Formula, Symmetry, System, Functional, Cubic anharmonic force as a percentage of the harmonic force at classical thermal displacements, Percentage share of four-phonon interactions in the scattering of heat-conducting phonons, off-diagonal contribution to lattice thermal conductivity in percent
trigonal BaSnP2Se8, No. 147, temperature: 300 K, r2SCAN+rVV10, 20, 18, 37
pyrite-type palladium(II) fluoride, -, temperature: 300 K, r²SCAN, 23, 11, 2